Formula; Space group; Case; Method; Remark; Result
Ge3Si2; R-3m; +2.4% biaxial strain in the (0001) plane; DFT (PBEsol); -; "strain energy per atom 13.63 meV/atom; average of the two in-plane principal stresses (tension taken as positive) 4.132 GPa"
Cd5ZnS6; P3m1; +0.5% biaxial strain in the (0001) plane; CHGNet 0.3.0 (machine-learned potential); -; "strain energy per atom 0.210 meV/atom; average of the two in-plane principal stresses (tension taken as positive) 0.265 GPa"
Heusler TiCo2Mn; Fm-3m; +2.4% shear strain between [110] and [001]; PET-OMat-S (machine-learned potential); -; "strain energy per atom 2.323 meV/atom; shear stress 2.493 GPa"
RbBSe3; P21/c; +0.8% biaxial strain in the (100) plane; PET-OMAD-S (machine-learned potential); -; "strain energy per atom 0.469 meV/atom; average of the two in-plane principal stresses (tension taken as positive) 0.325 GPa"
Co2NiCu2; P3m1; +0.75% uniaxial strain along [0001]; EAM (force field); -; "strain energy per atom 0.484 meV/atom; stress along the uniaxial loading direction (positive for tension) 1.804 GPa"
W2MoO9; Cmmm; +1.5% shear strain between [100] and [010]; DFT (PBE); -; "strain energy per atom 2.614 meV/atom; shear stress 3.984 GPa"
HfZr5Ti4Si6; Amm2; +3% biaxial strain in the (001) plane; PET-OMAD-S (machine-learned potential); -; "strain energy per atom 21.45 meV/atom; average of the two in-plane principal stresses (tension taken as positive) 6.469 GPa"
InGa2N3; Cm; +2% biaxial strain in the (100) plane, other dimensions held; GFN1-xTB (tight binding); -; "strain energy per atom 7.125 meV/atom; average of the two in-plane principal stresses (tension taken as positive) 3.812 GPa"
hexagonal-diamond germanium; -; +0.75% biaxial strain in the (0001) plane; Tersoff (force field); -; "strain energy per atom 1.450 meV/atom; average of the two in-plane principal stresses (tension taken as positive) 1.348 GPa"
double perovskite barium calcium tungsten oxide; Fm-3m; +0.8% biaxial strain in the (001) plane; PET-MAD-S 1.6 (machine-learned potential); -; "strain energy per atom 1.498 meV/atom; average of the two in-plane principal stresses (tension taken as positive) 2.058 GPa"
YScIn2N4; I4/mmm; +3% shear strain between [001] and [100]; DFT (PBE); -; "strain energy per atom 4.290 meV/atom; shear stress 3.460 GPa"
rhombohedral BiAlO3; R3c; +1% biaxial strain in the (0001) plane; MACE-MPA-0 (machine-learned potential); -; "strain energy per atom 2.587 meV/atom; average of the two in-plane principal stresses (tension taken as positive) 3.498 GPa"
Mg2ZnO3; C2/m; -3% biaxial strain in the (001) plane; DFT (PBEsol); -; "strain energy per atom 19.56 meV/atom; average of the two in-plane principal stresses (tension taken as positive) -11.38 GPa"
thallium arsenic selenide; R3m; +0.75% shear strain between [1-100] and [11-20]; DFT (PBEsol); -; "strain energy per atom 0.041 meV/atom; shear stress 0.069 GPa"
cubic gallium monophosphide; -; -3% biaxial strain in the (001) plane; PET-OMat-S (machine-learned potential); -; "strain energy per atom 16.37 meV/atom; average of the two in-plane principal stresses (tension taken as positive) -4.341 GPa"
Li6TeO6; R-3; +1.2% biaxial strain in the (0001) plane; PET-OMAD-S (machine-learned potential); -; "strain energy per atom 1.150 meV/atom; average of the two in-plane principal stresses (tension taken as positive) 1.499 GPa"
yavapaiite-type BaGeP2O8; -; -2% uniaxial strain along [100]; CHGNet 0.3.0 (machine-learned potential); -; "strain energy per atom 1.226 meV/atom; stress along the uniaxial loading direction (positive for tension) -1.521 GPa"
Pd5Al3; Pbam; +3% biaxial strain in the (010) plane; MEAM (force field); doubtful: the cell's symmetry or starting geometry may have kept it from a lower structure; "strain energy per atom 35.99 meV/atom; average of the two in-plane principal stresses (tension taken as positive) 4.552 GPa"
Sn4GeSi3; Pmm2; +1.2% biaxial strain in the (010) plane; GFN1-xTB (tight binding); -; "strain energy per atom 2.445 meV/atom; average of the two in-plane principal stresses (tension taken as positive) 1.119 GPa"
TiNbGa2; Pmmm; -2.25% biaxial strain in the (001) plane; SevenNet-l3i5 (machine-learned potential); -; "strain energy per atom 7.619 meV/atom; average of the two in-plane principal stresses (tension taken as positive) -3.369 GPa"
MnFe2Pt4Ni5; P4mm; -1.5% uniaxial strain along [001]; PET-OMat-S (machine-learned potential); -; "strain energy per atom 1.327 meV/atom; stress along the uniaxial loading direction (positive for tension) -2.135 GPa"
AlBNP; P-6m2; +1.5% shear strain between [1-100] and [11-20]; PET-MAD-S 1.6+D3(BJ) (machine-learned potential); -; "strain energy per atom 1.543 meV/atom; shear stress 2.229 GPa"
Ga4P2AsSb; Cm; +2.25% shear strain between [100] and [010]; PBEsol+D3(BJ); -; "strain energy per atom 1.212 meV/atom; shear stress 0.770 GPa"
CdZnO2; R3m; -1% biaxial strain in the (0001) plane; DFT (PBEsol); -; "strain energy per atom 1.470 meV/atom; average of the two in-plane principal stresses (tension taken as positive) -1.588 GPa"